[DFT-PBEsol] Sn₄Se₅ (I4/m), at the lattice parameters of Sn₄S₅: mean NN distance = 2.757 Å, mean distance between the Se site and its first-shell neighbors = 2.802 Å
[DFT-HSE06] Al₅AsSb₄ (R3m), +3% [11̄00] uniaxial strain, lateral dimensions fixed: mean NN distance = 2.624 Å, min. As–1NN distance = 2.482 Å, longest As bond length in the first coordination shell = 2.644 Å
[DFT-r2SCAN] InGa₂AlSb₄ (Amm2): computed energy band gap = 0.41 eV
[DFT-r2SCAN] CaAg2SiS4 (I-42m): D_calc = 3.727 g/cc, mean NN distance = 2.312 Å, lattice parameter a = 6.035 Å, cell length c = 10.08 Å, average distance from the Ca site to its 4 nearest neighbors = 2.784 Å
[PET-OMAD-S (machine-learned potential)] Al₄N₃As (R3̄m): V/N = 10.5 Å^3/atom
[DFT-PBEsol] Ba₂SeTe (R3̄m): wavenumber of the lowest-lying optical phonon at the Brillouin zone centre (negative if imaginary) = 72.33 cm-1
[DFT-HSE06] Li₂ScBS₄ (I4̄): wavenumber of the lowest-lying optical phonon at the Brillouin zone centre (negative if imaginary) = 117.0 cm-1
[DFT-PBEsol] Sr2Ga2Al2TeS7 (Cm), -2.4% uniaxial strain along [100]: wavenumber of the lowest-lying optical phonon at the Brillouin zone centre (negative if imaginary) = 49.52 cm-1, mean high-frequency relative permittivity = 5.613, isotropically averaged refractive index n(λ → ∞) = 2.369
[rMS-RPBEl] Mn3N (P6322) (remark: not the ground state): electronic DOS in a window of about ±0.2 eV centered on the Fermi energy = 0.542 states/eV per atom, spin polarization P close to the Fermi level = 6.12 %, highest spin magnetic moment among all atomic sites = 2.978 μ_B
[DFT (LDA)] NbFePt2 (P4/mmm), on the lattice of NbZnPt2: electronic DOS in a window of about ±0.2 eV centered on the Fermi energy = 0.797 states/eV per atom, mean carrier speed at the Fermi energy = 2.197 10⁵ m/s, spin polarization P close to the Fermi level = -75.47 %, highest spin magnetic moment among all atomic sites = 1.364 μ_B
[MS0] ZrMo3S4Se2Te2 (P1): electronic DOS in a window of about ±0.4 eV centered on the Fermi energy = 0.559 states/eV per atom
[rVV10] GaBrI₂ (C2/m): G_VRH = 4.06 GPa, Hill Young's modulus EH = 10.86 GPa, polycrystalline Poisson's ratio ν (Hill average) = 0.338